When the point defect Au_{i} in alpha-quartz silicon dioxide (P3_221, #154) (net magnetization 1 μB (q = 0), 0 μB (q = -1), metastable geometry for q = -1) is calculated with DD-r²SCAN (remark: one charge is never the lowest (negative U); such barriers missed their lab check, and real ones can be far lower), the classical capture barrier from the configuration-coordinate curves (electron capture at charge 0) is 0.92 eV and the Marcus capture barrier (electron capture at charge 0) is 1.05 eV. We ran HISS on the La_{Hf}–H_{i} center in monoclinic hafnium dioxide (P2_1/c, #14) (total magnetic moment 0 μB for q = 0 and 1 μB for q = -1) (remark: one charge is never the lowest (negative U); from an extrapolated curve; such barriers missed their lab check, and real ones can be far lower) and found that its classical capture barrier from the configuration-coordinate curves (electron capture at charge 0) is 0.13 eV and its Marcus capture barrier (electron capture at charge 0) is 0.15 eV.